| Compound | Space group | Functional | Remark | Highest Γ-point phonon frequency [cm-1] |
|---|---|---|---|---|
| Cu₂CrSe₄ | I4̄2m | r²SCAN+rVV10 | without LO-TO splitting | 374 |
| Hf₂Pt₂AlSb | I4̄2d | DFT-r2SCAN | without LO-TO splitting | 304 |
| YSbSe₃ | P2₁/m | r²SCAN+rVV10 | without LO-TO splitting | 219 |
| Ag₂BeSnS₄ | I4̄ | DFT-r2SCAN | without LO-TO splitting | 505 |
| GaCrV₃Se₈ | R3m | DFT-r2SCAN | without LO-TO splitting | 332 |
| Sr2Zn3F10 | C2/m | DFT-r2SCAN | has imaginary modes; without LO-TO splitting | 533 |
| ErMoO₄F | P2₁/c | DFT-r2SCAN | without LO-TO splitting | 997 |
| Ba2Mn2OSe2F2 | I4/mmm | DFT-r2SCAN | without LO-TO splitting | 358 |
| CaMg14NiO16 | Pmmm | r²SCAN+U | without LO-TO splitting | 661 |
| Mg₆SeS₅ | C2/m | DFT-r2SCAN | without LO-TO splitting | 362 |
| Ga2GeSe4 | Cccm | DFT-r2SCAN | has imaginary modes; without LO-TO splitting | 290 |
| Cr₂VS₄ | Cm | DFT-r2SCAN | without LO-TO splitting | 375 |
| GaAl₂N₃ | Cc | DFT-r2SCAN | without LO-TO splitting | 732 |
| X1-neodymium monosilicate | - | DFT-r2SCAN | without LO-TO splitting | 1012 |
| AuGaSe₂ | I4̄2m | r²SCAN+rVV10 | without LO-TO splitting | 255 |
| AgV₂F₁₂ | P1̄ | r²SCAN+rVV10 | without LO-TO splitting | 787 |